The band of the Hf-O stretch of O bonded to Hf and La (mixed with the motion of the slab's own bonds; one mode per cell) at the reacting site after the step La-O-H* + Hf(NMe2)4 → La-O-Hf(NMe2)3* + HNMe2 (earlier: LaCp3 binds at O-H and loses Cp as CpH, then H2O replaces the grafted group's Cp with OH, releasing CpH (twice)) on OH-terminated α-cristobalite SiO2(101) with 4.9 single Si-OH groups per nm² (slab model with a cell area of 1.6 nm²) was studied in DFT (PBEsol) (remark: such values missed their lab check in r2SCAN+rVV10; another conformer than in r2SCAN+rVV10; other bonds also changed, which the equation doesn't show; the product may have lower forms; less sure, as it couples to atoms that were held), where its harmonic frequency ω equals 717 cm⁻¹.